First-principles data

At the r²SCAN level, SrAu3Zn2 [P6/mmm] shows a λ_dip (reflectance) of 430 nm and a R_min at the reflectivity dip of 43 %.